Computed values

DFT (r2SCAN) predicts that NaBi(CO3)2 [I222] has a ΔHf of -1.5 eV/atom. DFT (r2SCAN) gives CoAu2Ga6 [I4/mmm] a ΔHf of -0.2 eV/atom. r²SCAN+rVV10 predicts that In2SnBr6 [R3] has a computed electronic band gap of 2.2 eV. a learned potential, which relaxed it where DFT didn't gives Tl7Sb6S13 [R-3] a relaxed volume (MLIP only) of 25.05 Å³/atom, a formation energy from geometry optimization with a machine learning interatomic potential alone of -0.329 eV/atom and a MLIP E_hull (MLIP-relaxed structure) of 32 meV/atom. r²SCAN+rVV10 gives LaVS3 [Pnma] a mean atomic volume of 20 Å³/atom. DFT (r2SCAN) predicts that CaBeC [P6_3/mmc] has an incompressibility of 109 GPa. DFT (r2SCAN) predicts that HfTi8C [Cmmm] has a ΔHf of -0.2 eV/atom. PBE+D3 gives (C3N3Cl3)(Cl2)2 [Cm] a net magnetic moment μ of 0.0 μ_B/atom. DFT (PBEsol) gives glaserite-type K3YbV2O8 a Hubbard-I f-to-conduction-band excitation energy of 6.6 eV. hybrid DFT (HSE06) predicts that NaBiHf2O6 [R3] has a computed direct band gap of 4.62 eV, a density of 8.44 g/cm^3 and a formation energy with respect to competing phases of 20 meV/atom. DFT (r2SCAN) gives WRe3C [P-6m2] a net magnetic moment μ of 0.0 μ_B/atom. r²SCAN+rVV10 gives NbPb7S2 [P-6m2] a density of 9.94 g/cm^3, a formation energy with respect to competing phases of 21 meV/atom, a cohesive energy of the solid of 3.87 eV/atom and a density of states at the Fermi energy of 0.40 per eV per atom. r²SCAN+rVV10 gives FeCr(BO3)2 [P21/c] a largest atom-resolved magnetic moment of 3.93 μB, a μ_0M_s of 0.00 T and an energy change from FM to the most stable non-FM ordering of -93 meV per magnetic atom. DFT (r2SCAN) gives Rb3Ac2Ta3O12 [R3m] a net magnetic moment μ of 0.0 μ_B/atom. r²SCAN+rVV10 predicts that K2HgSnSe4 [I-42m] has a net magnetic moment μ of 0.0 μ_B/atom. DFT (PBE) gives MgVO3 [P-1] a net magnetic moment μ of 0.2 μ_B/atom. hybrid DFT (HSE06) gives Na2SrP2 [I4/mmm] a ΔHf of -0.6 eV/atom. r²SCAN+U+rVV10 predicts that Rb3Fe4Cl12 [R-3] has a net magnetic moment μ of 0.0 μ_B/atom. DFT (r2SCAN) gives KUAsS [P4/nmm] a net magnetic moment μ of 0.5 μ_B/atom. r²SCAN+U gives BiCoAsO6 [P1] (remark: the magnetic order is undecided) a largest atom-resolved magnetic moment of 0.88 μB, a μ_0M_s of 0.11 T and an energy change from FM to the most stable non-FM ordering of 0.0 meV per magnetic atom. r²SCAN+rVV10 fit to orders, mean field predicts that CaCrSb [P4/nmm] (transition: Néel) has a mean-field T_N from exchange constants fitted to magnetic orderings of 1534 K. DFT (r2SCAN) predicts that BaLa2I8 [C2/m] has a net magnetic moment μ of 0.0 μ_B/atom. r²SCAN+U gives BeV2O6 [Ama2] a ΔHf of -2.4 eV/atom. DFT (r2SCAN) predicts that CsGaTe2 [I-4m2] has a net magnetic moment μ of 0.0 μ_B/atom. DFT (PBE) predicts that Rb3ReO2N2 [Pmn2_1] has a mean atomic volume of 25 Å³/atom. r²SCAN+rVV10 gives NaCu2NbS4 [Ama2] a density of 3.44 g/cm^3, a formation energy with respect to competing phases of 35 meV/atom and a cohesive energy of the solid of 4.42 eV/atom. r²SCAN+U gives CsCr2F6 [C2/m] a ΔHf of -3.0 eV/atom. r²SCAN+rVV10 predicts that Cs2TlNbTe4 [I-42d] has a mean atomic volume of 46 Å³/atom. r²SCAN+rVV10 predicts that CsTiI3 [P6_3/mmc] has a ΔHf of -1.3 eV/atom. r²SCAN+rVV10 predicts that NiFeO2F [P-1] has a computed electronic band gap of 1.0 eV. r²SCAN+U gives KFe2(PO4)2 [P2_1/c] a density of 3.45 g/cm^3 and a formation energy with respect to competing phases of -2 meV/atom. the free ion's multiplets predicts that LaEuO2S [P3m1] has an effective magnetic moment of the free f ion at 300 K of 3.1 μB.